Task: estimate the PBE0-D3(BJ) result for gaseous NiHF.
Answer: interatomic distance between the central nickel atom and the hydrogen atom of the ligand 1.515 Å, interatomic distance between the central nickel atom and the fluorine atom of the ligand 1.744 Å, IAO atomic charge at the Ni centre 1.15 e and QTAIM charge on the central Ni 1.04 e